Computed values

r2SCAN ΔSCF on r2SCAN+rVV10 geometries run on clean AlN(10-10) surface, surface Al atom (bonded to 3 N, and to F of the adsorbate; 0.1 Å above the adsorbate-free surface's top heavy atom) beside reacted hexafluoroacetylacetone (enol) (split into C5H2F5O2 (on Al and N) and F (on Al)), adsorbed at a surface density of 1.08 × 10¹⁴ per cm² (remark: its lab check passed, but had no case like this; other products may be lower) finished: ΔBE(Al 2p3/2) vs. the substrate peak = -0.07 eV, initial-state contribution to the Al 2p3/2 core-level shift relative to the substrate peak = -0.50 eV, Al 2p3/2 XPS shift due to final-state effects, measured from the substrate's own peak = 0.43 eV